Calculated properties

- SrBiO2Cl [Cmcm], (100) surface plane, 8.5 Å film: DFT-PBEsol electron affinity 4.13 eV
- ordered Hf0.5Ti0.5O2 [C2/m], (100) surface plane, 5.1 Å film: r²SCAN+rVV10 electron affinity 3.04 eV
- monoclinic hafnium oxide [P21/c], (010) surface plane, 7.8 Å film: DFT-PBE electron affinity 2.00 eV; vs experiment: HfO2 (phase not stated): electron affinity 2.7 eV
- half-Heusler titanium nickel tin [F-43m], (110) surface plane, 8.3 Å film: DFT-PBEsol electron affinity 4.30 eV
- SnGeSSe3, freestanding sheet: WC (remark: doubtful) electron affinity 5.55 eV
- stishovite (silica) [P42/mnm], (110) surface plane, 12.0 Å film: DFT (LDA) electron affinity 4.44 eV; vs experiment: SiO2 (amorphous): electron affinity 0.9 eV (300 K, approximate)
- ordered CdI1.5Cl0.5, freestanding sheet: DFT (LDA) electron affinity 4.26 eV
- Cd5SeTe4 [R3m], (010) surface, 9.3 Å film: DFT-PBEsol electron affinity 4.08 eV